First-principles data

When molybdenum interstitial in amorphous Y<sub>2</sub>Si<sub>2</sub>O<sub>7</sub> (charge +3, mean over cells' lowest sites) is calculated with r2SCAN meta-GGA (remark: a learned potential made the glass), the Mo Bader charge is 1.91 e and the M<sub>tot</sub> is 3 μB. We ran HSE06 hybrid DFT on a Bi substitutional on B (BiB) in cubic boron arsenide (F-43m, No. 216) and found that its distance between Bi and its nearest neighbor As in the +2 charge state is 2.48 angstrom, its Bi off-site displacement, q = +2 is 0.09 angstrom, its distance between Bi and its nearest neighbor As in the +1 charge state is 2.51 angstrom, its Bi off-site displacement, q = +1 is 0.19 angstrom, its distance between Bi and its nearest neighbor As in the 0 charge state is 2.53 angstrom and its Bi off-site displacement, q = 0 is 0.44 angstrom. When a single Hf adatom on Pd(111) is calculated with DFT (PBEsol) (remark: the same calculation in r2SCAN+rVV10 missed its lab check on metal adatoms), the E<sub>ads</sub> (vs. isolated atom, negative = bound) is -8.259 eV. We ran r2SCAN meta-GGA on an H atom (neighbours Ga at 1.74 Å (which has 4 O), In at 1.92 Å (5 O); nearest O at 2.59 and 2.65 Å) at an O vacancy holding one H (charge +1; as H on metal; the missing O was bonded to 2 In and 2 Ga; nearest metals In at 2.1 Å, Ga at 2.2 Å, Ga at 2.4 Å, In at 2.5 Å and Zn at 2.9 Å) in amorphous In-Ga-Zn-O (In:Ga:Zn = 2:3:1) (remark: such values missed their lab check, which had only other elements; a learned potential made the glass) and found that its ²H QCC (C_Q) is 0.048 MHz and its EFG tensor asymmetry is 0.52.